Simulation summary

According to HISS, a pair made of a Hf dopant on a Si site and an O vacancy defect in alpha-quartz silica (P3221) (M_tot = 1 μ_B at q = +1, M_tot = 0 μ_B at q = 0) (remark: one charge is never the lowest (negative U)) has an offset ΔQ of the potential energy curve minima for charge states +1 and 0 of 2.74 amu^½ Å and a maximum ionic displacement between the +1 and 0 charge states of 0.32 Å.